Calculated properties

1. non-polar orthorhombic (Pbcn) HfO2 where Ta fills 12.5% and charge-compensating vacancies fill 3.12% of the cation sites, stress-free, one quasi-random Hf27Ta4O64 cell: GGA-PBEsol (remark: not checked against measurements) relative energy with respect to the ferroelectric Pca2_1 phase 34.9 meV per formula unit
2. t-Hf0.25Zr0.75O2 (space group P42/nmc) with uncompensated vacancies on 1.56% of the O sublattice, stress-free, one quasi-random Zr24Hf8O63 cell: r²SCAN (remark: the same calculation in r2SCAN+rVV10 missed its lab check) relative energy with respect to the ferroelectric Pca2_1 phase 40.5 meV per formula unit
3. HfO2:La,Gd (antipolar Pbca, La = 6.25% of cations, Gd = 6.25% of cations, compensating V_O = 3.12% of O sites), stress-free, one quasi-random Hf28La2Gd2O62 cell: LDA (remark: not checked against measurements) relative energy with respect to the ferroelectric Pca2_1 phase -2.3 meV per formula unit
4. Si:HfO2, monoclinic P21/c, with Si on 3.12% of cation sites and uncompensated V_O on 3.12% of O sites, stress-free, one quasi-random Hf31SiO62 cell: LDA (remark: not checked against measurements) relative energy with respect to the ferroelectric Pca2_1 phase -59.5 meV per formula unit
5. antipolar Pbca HfO2 with cation-site fractions of 12.5% V and 3.12% compensating vacancies, stress-free, one quasi-random Hf27V4O64 cell: HSE06 on r2SCAN+rVV10 geometries (remark: not checked against measurements) relative energy with respect to the ferroelectric Pca2_1 phase 55.1 meV per formula unit
6. antipolar Pbca phase of Hf0.5Zr0.5O2 with Al and Ta substituted on 12.5% and 12.5% of the cation sites, respectively, stress-free, one quasi-random Hf12Zr12Al4Ta4O64 cell: r²SCAN (remark: not checked against measurements) relative energy with respect to the ferroelectric Pca2_1 phase 33.8 meV per formula unit
7. boron-doped ZrO2, antipolar orthorhombic phase (Pbca), 6.25% of cation sites doped, 1.56% of oxygen sites vacant as compensation, stress-free, one quasi-random Zr30B2O63 cell: r²SCAN (remark: not checked against measurements) relative energy with respect to the ferroelectric Pca2_1 phase -4.1 meV per formula unit
8. P21/c-phase ZrO2 with 12.5% of the cation sites taken by Nb and 6.25% of the anion sites taken by N, stress-free, one quasi-random Zr28Nb4O60N4 cell: LDA (remark: not checked against measurements) relative energy with respect to the ferroelectric Pca2_1 phase -51.5 meV per formula unit
9. antipolar orthorhombic Pbca Hf0.75Zr0.25O2 with an uncompensated oxygen-vacancy concentration of 4.69% of O sites, stress-free, one quasi-random Hf24Zr8O61 cell: HSE06 on r2SCAN+rVV10 geometries (remark: not checked against measurements) relative energy with respect to the ferroelectric Pca2_1 phase -12.0 meV per formula unit
10. antipolar orthorhombic (Pbca) ZrO2 with La on 12.5% of the cation sites and compensating vacancies on 3.12% of the O sites, with the dopants filling adjacent cation planes in turn, normal to the polar phase's a axis, stress-free, Zr28La4O62 cell: r2SCAN+rVV10 (remark: not checked against measurements; a more distorted form of the stress-free polar phase is lower) relative energy with respect to the ferroelectric Pca2_1 phase -17.9 meV per formula unit
11. Ge-doped t-Hf0.5Zr0.5O2 (P42/nmc, 3.12% Ge on cation sites), stress-free, one quasi-random Zr16Hf15GeO64 cell: r2SCAN+rVV10 (remark: this method missed its lab check) relative energy with respect to the ferroelectric Pca2_1 phase 21.8 meV per formula unit
12. lanthanum-doped tetragonal HfO2 (space group P42/nmc) with La on 6.25% of its cation sites and compensating vacancies on 1.56% of its O sites, stress-free, one quasi-random Hf30La2O63 cell: GGA-PBEsol (remark: the same calculation in r2SCAN+rVV10 missed its lab check; the tetragonal cell is distorted, and is tetragonal only on average) relative energy with respect to the ferroelectric Pca2_1 phase 27.5 meV per formula unit
13. monoclinic (P21/c) Hf0.5Zr0.5O2 with Al on 6.25% of the cation sites, compensating vacancies on 1.56% of the O sites and uncompensated vacancies on 1.56% of the O sites, stress-free, one quasi-random Hf15Zr15Al2O62 cell: r²SCAN (remark: not checked against measurements) relative energy with respect to the ferroelectric Pca2_1 phase -30.3 meV per formula unit
14. non-polar orthorhombic (Pbcn) HfO2 with Sn on 3.12% of the cation sites and uncompensated vacancies on 3.12% of the O sites, stress-free, one quasi-random Hf31SnO62 cell: r²SCAN (remark: not checked against measurements) relative energy with respect to the ferroelectric Pca2_1 phase 21.4 meV per formula unit
15. monoclinic (P21/c) Hf0.5Zr0.5O2 with Y on 18.8% of the cation sites and compensating vacancies on 4.69% of the O sites, stress-free, one quasi-random Hf13Zr13Y6O61 cell: LDA (remark: not checked against measurements; the polar phase is strongly distorted; a more distorted form of the stress-free polar phase is lower) relative energy with respect to the ferroelectric Pca2_1 phase -8.2 meV per formula unit
16. t-phase (P42/nmc) ZrO2 with La and Ce dopants on 12.5% and 6.25% of the cation sites and compensating vacancies on 3.12% of the O sublattice, stress-free, one quasi-random Zr26La4Ce2O62 cell: GGA-PBEsol (remark: the same calculation in r2SCAN+rVV10 missed its lab check; the polar phase is strongly distorted; the tetragonal cell is distorted, and is tetragonal only on average) relative energy with respect to the ferroelectric Pca2_1 phase -21.7 meV per formula unit
17. monoclinic (P21/c) ZrO2 with Mn on 6.25% of the cation sites and compensating vacancies on 3.12% of the O sites, stress-free, one quasi-random Zr30Mn2O62 cell: LDA (remark: not checked against measurements) relative energy with respect to the ferroelectric Pca2_1 phase -38.8 meV per formula unit
18. antipolar orthorhombic (Pbca) ZrO2 with Sr on 6.25% of the cation sites and compensating vacancies on 3.12% of the O sites, with the dopants filling adjacent cation planes in turn, normal to the polar phase's b axis, stress-free, Zr30Sr2O62 cell: LDA (remark: not checked against measurements) relative energy with respect to the ferroelectric Pca2_1 phase -11.5 meV per formula unit
19. t-phase (P42/nmc) HfO2 with Al and Gd dopants on 3.12% and 3.12% of the cation sites and compensating vacancies on 1.56% of the O sublattice, stress-free, one quasi-random Hf30AlGdO63 cell: r²SCAN (remark: the same calculation in r2SCAN+rVV10 missed its lab check; the tetragonal cell is distorted, and is tetragonal only on average) relative energy with respect to the ferroelectric Pca2_1 phase 18.8 meV per formula unit
20. ytterbium-doped tetragonal ZrO2 (space group P42/nmc) with Yb on 6.25% of its cation sites and compensating vacancies on 1.56% of its O sites, stress-free, one quasi-random Zr30Yb2O63 cell: HSE06 on r2SCAN+rVV10 geometries (remark: the same calculation in r2SCAN+rVV10 missed its lab check) relative energy with respect to the ferroelectric Pca2_1 phase 6.3 meV per formula unit
21. antipolar Pbca phase of Hf0.5Zr0.5O2 with Lu and Ta substituted on 3.12% and 3.12% of the cation sites, respectively, stress-free, one quasi-random Hf15Zr15LuTaO64 cell: r²SCAN (remark: not checked against measurements) relative energy with respect to the ferroelectric Pca2_1 phase -13.1 meV per formula unit
22. Bi-substituted m-phase ZrO2 (P21/c) with a Bi cation fraction of 12.5% and a compensating O-vacancy fraction of 3.12%, stress-free, one quasi-random Zr28Bi4O62 cell: HSE06 on r2SCAN+rVV10 geometries (remark: not checked against measurements; the monoclinic phase is strongly distorted) relative energy with respect to the ferroelectric Pca2_1 phase -36.9 meV per formula unit
23. non-polar orthorhombic (Pbcn) HfO2 with Er on 6.25% of the cation sites and compensating vacancies on 1.56% of the O sites, stress-free, one quasi-random Hf30Er2O63 cell: GGA-PBEsol (remark: not checked against measurements) relative energy with respect to the ferroelectric Pca2_1 phase 86.5 meV per formula unit
24. P21/c monoclinic phase of Hf0.5Zr0.5O2 with Sc dopants on 12.5% of cation sites and Nb co-dopants on 12.5%, stress-free, one quasi-random Hf12Zr12Sc4Nb4O64 cell: HSE06 on r2SCAN+rVV10 geometries (remark: not checked against measurements) relative energy with respect to the ferroelectric Pca2_1 phase -64.9 meV per formula unit